lanthanum lutetium oxide (P3m1), ε_biax = +1.5% in the (0001) plane, all other strains zero / PBE+D3(BJ) / calculated band gap E_g 3.73 eV [experiment: unstrained LaLuO3 (perovskite, Pnma): optical gap 5.6 eV]
Hf2Ru2AsP (P-6) / PBE (remark: doubtful: it includes the strain energy of another functional's geometry) / ΔE_f -0.90 eV atom⁻¹